Calculated properties

Li2SnS3 in C2/c was studied in DFT (r2SCAN), where its electron effective mass me* at 9° from c equals 0.58 mₑ, its electron effective mass me* along the b direction equals 1.3 mₑ and its mn* at 9° to the bc-plane normal equals 2.5 mₑ.
Within DFT (r2SCAN), Cu3PS4 in Pmn21 is found to have an electron effective mass me* along the a direction of 0.43 mₑ, an electron effective mass along c of 1.0 mₑ and an electron effective mass me* along the b direction of 3.8 mₑ.